Computed values

B2GP-PLYP-D3(BJ)//ωB97X-D3(BJ) gives the gas-phase dissociative electron attachment e⁻ + Sn(iPr)(NMe2)2 → Sn(NMe2)2⁻ + iPr (remark: not checked against measurements) a thermodynamic energy threshold E_thr at 0 K of 0.19 eV.

r²SCAN-D4//ωB97X-D3(BJ) gives the gas-phase ion-pair formation e⁻ + SnMe3(OH) → SnMe3⁺ + OH⁻ + e⁻ (remark: not checked against measurements) a thermodynamic energy threshold E_thr at 0 K of 8.72 eV.

r²SCAN-D4//ωB97X-D3(BJ) gives the gas-phase dissociative ionization e⁻ + GeMe3(OMe) → GeMe3⁺ + OCH3 + 2 e⁻ (remark: not checked against measurements) a thermodynamic energy threshold E_thr at 0 K of 10.11 eV.

CCSD(T)//ωB97X-D3(BJ) gives the gas-phase ion-pair formation e⁻ + LaOCl → LaCl⁺ + O⁻ + e⁻ (remark: not checked against measurements) a thermodynamic energy threshold E_thr at 0 K of 12.06 eV.

B2GP-PLYP-D3(BJ)//ωB97X-D3(BJ) predicts that the dissociative ionization channel Zn(allyl)(g) + e⁻ → Zn⁺(g) + allyl(g) + 2 e⁻ (remark: not checked against measurements) has a thermodynamic energy threshold E_thr at 0 K of 9.38 eV.

r²SCAN-D4//ωB97X-D3(BJ) gives the gas-phase dissociative ionization e⁻ + SeS2 → SeS⁺ + S + 2 e⁻ (remark: not checked against measurements) a thermodynamic energy threshold E_thr at 0 K of 11.80 eV.

ωB97M-V//ωB97X-D3(BJ) gives the gas-phase dissociative electron attachment e⁻ + Si(iPr)Cl3 → Si(iPr)Cl2 + Cl⁻ (remark: not checked against measurements) a thermodynamic energy threshold E_thr at 0 K of 1.30 eV.

ωB97M-V//ωB97X-D3(BJ) predicts that the gas-phase ion-pair process e⁻ + SiCl(NH₂)₂ → SiCl(NH₂)⁺ + NH₂⁻ + e⁻ (remark: not checked against measurements) has a thermodynamic energy threshold E_thr at 0 K of 10.71 eV.

PBE0-D3(BJ)//ωB97X-D3(BJ) predicts that the gas-phase dissociative ionization e⁻ + Mg(OH)(OtBu) → Mg(OH) + OtBu⁺ (rearranged) + 2 e⁻ (remark: not checked against measurements) has a thermodynamic energy threshold E_thr at 0 K of 9.77 eV.

PBE0-D3(BJ)//ωB97X-D3(BJ) gives the gas-phase dissociative ionization e⁻ + InCl(NMe2) → InCl + NMe2⁺ + 2 e⁻ (remark: not checked against measurements; a ground state's spin is unsure; the ion is taken intact, though it has a lower isomer) a thermodynamic energy threshold E_thr at 0 K of 9.21 eV.

CCSD(T)//ωB97X-D3(BJ) predicts that the gas-phase dissociative electron attachment e⁻ + TeH(vinyl) → Te(vinyl) + H⁻ (remark: not checked against measurements) has a thermodynamic energy threshold E_thr at 0 K of 1.94 eV.

ωB97M-V//ωB97X-D3(BJ) predicts that the gas-phase dissociative ionization e⁻ + AlCl3(py) → AlCl3⁺ + pyridine + 2 e⁻ (py: pyridine) (remark: not checked against measurements) has a thermodynamic energy threshold E_thr at 0 K of 13.13 eV.

B2GP-PLYP-D3(BJ)//ωB97X-D3(BJ) gives the gas-phase dissociative electron attachment e⁻ + GeCl2(OtBu) → GeCl(OtBu)⁻ + Cl (remark: not checked against measurements) a thermodynamic energy threshold E_thr at 0 K of 1.10 eV.

PBE0-D3(BJ)//ωB97X-D3(BJ) predicts that the gas-phase dissociative ionization e⁻ + BClI → BI + Cl⁺ + 2 e⁻ (remark: not checked against measurements) has a thermodynamic energy threshold E_thr at 0 K of 16.97 eV.

PBE0-D3(BJ)//ωB97X-D3(BJ) gives the process TaCl₂(g) + e⁻ → TaCl(g) + Cl⁺(g) + 2e⁻ (remark: not checked against measurements; includes a large, rough spin-orbit shift; a ground state's spin is unsure) a thermodynamic energy threshold E_thr at 0 K of 18.25 eV.

B2GP-PLYP-D3(BJ)//ωB97X-D3(BJ) gives the gas-phase EI fragmentation pathway SbBr₂(NH₂) + e⁻ → [SbBr₂]⁺ + NH₂ + 2e⁻ (remark: not checked against measurements) a thermodynamic energy threshold E_thr at 0 K of 10.81 eV.

CCSD(T)//ωB97X-D3(BJ) predicts that the gas-phase dissociative ionization e⁻ + CMe → C + CH3⁺ + 2 e⁻ (remark: not checked against measurements) has a thermodynamic energy threshold E_thr at 0 K of 13.42 eV.

ωB97M-V//ωB97X-D3(BJ) predicts that electron-impact dissociative attachment of MoBr(CO)₂ gas forming Mo(CO)₂ and Br⁻ (remark: not checked against measurements; a ground state's spin is unsure) has a thermodynamic energy threshold E_thr at 0 K of 0.57 eV.

r²SCAN-D4//ωB97X-D3(BJ) predicts that the gas-phase dissociative electron attachment e⁻ + Al(MeCp) → Al + MeCp⁻ (remark: not checked against measurements) has a thermodynamic energy threshold E_thr at 0 K of 2.29 eV.

r²SCAN-D4//ωB97X-D3(BJ) predicts that electron-impact dissociative attachment of HCNH gas forming HCN and H⁻ (parent molecule: iminomethyl radical) (remark: not checked against measurements) has a thermodynamic energy threshold E_thr at 0 K of 0.33 eV.

ωB97M-V//ωB97X-D3(BJ) gives the gas-phase dissociative electron attachment e⁻ + ZrMeF2 → ZrF2 + CH3⁻ (remark: not checked against measurements; a ground state's spin is unsure) a thermodynamic energy threshold E_thr at 0 K of 3.20 eV.

r²SCAN-D4//ωB97X-D3(BJ) predicts that dissociative electron attachment to gas-phase CFI₂ yielding CI₂⁻ + F (remark: not checked against measurements) has a thermodynamic energy threshold E_thr at 0 K of 2.10 eV.

B2GP-PLYP-D3(BJ)//ωB97X-D3(BJ) gives the gas-phase dissociative ionization e⁻ + TeH(SMe) → TeH⁺ + SMe + 2 e⁻ (remark: not checked against measurements) a thermodynamic energy threshold E_thr at 0 K of 11.00 eV.

B2GP-PLYP-D3(BJ)//ωB97X-D3(BJ) predicts that the gas-phase dissociative electron attachment e⁻ + Rh(allyl)(CO)2 → Rh(allyl)(CO)⁻ + CO (remark: not checked against measurements) has a thermodynamic energy threshold E_thr at 0 K of 1.09 eV.

ωB97M-V//ωB97X-D3(BJ) gives the gas-phase ion-pair formation e⁻ + AuMe(PMe3) → Au(PMe3)⁺ + CH3⁻ + e⁻ (remark: not checked against measurements) a thermodynamic energy threshold E_thr at 0 K of 8.75 eV.

ωB97M-V//ωB97X-D3(BJ) gives the gas-phase ion-pair formation e⁻ + SeH(OtBu) → Se(OtBu)⁺ + H⁻ + e⁻ (remark: not checked against measurements) a thermodynamic energy threshold E_thr at 0 K of 10.35 eV.

ωB97M-V//ωB97X-D3(BJ) predicts that electron-impact dissociative attachment of SeCl(SH) gas forming Se(SH) and Cl⁻ (remark: not checked against measurements) has a thermodynamic energy threshold E_thr at 0 K of -1.20 eV.

CCSD(T)//ωB97X-D3(BJ) predicts that the gas-phase dissociative ionization e⁻ + TeO(OH) → Te(OH)⁺ + O + 2 e⁻ (remark: not checked against measurements) has a thermodynamic energy threshold E_thr at 0 K of 12.43 eV.

B2GP-PLYP-D3(BJ)//ωB97X-D3(BJ) predicts that the gas-phase electron-impact dissociative ionization e + RuO₃F → RuO₂F⁺ + O + 2e (remark: not checked against measurements; the double hybrid and the other functionals disagree; a ground state's spin is unsure; spin-contaminated) has a thermodynamic energy threshold E_thr at 0 K of 15.05 eV.

PBE0-D3(BJ)//ωB97X-D3(BJ) gives the gas-phase dissociative electron attachment e⁻ + MoCl2(NCMe) → MoCl(NCMe)⁻ + Cl (NCMe: acetonitrile) (remark: not checked against measurements) a thermodynamic energy threshold E_thr at 0 K of 3.39 eV.

B2GP-PLYP-D3(BJ)//ωB97X-D3(BJ) predicts that the process e⁻ + RhCl(NH₂) → RhCl⁻ + NH₂ (DEA, gas phase) (remark: not checked against measurements; a ground state's spin is unsure) has a thermodynamic energy threshold E_thr at 0 K of 1.04 eV.

PBE0-D3(BJ)//ωB97X-D3(BJ) predicts that electron-impact dissociative attachment of InI₃ gas forming InI₂ and I⁻ (remark: not checked against measurements) has a thermodynamic energy threshold E_thr at 0 K of -0.43 eV.